{"compound": "Zr4Au3In intermetallic", "space_group": "P4/mmm", "method": "BEEF-vdW", "cell volume per atom [A^3/atom]": 21}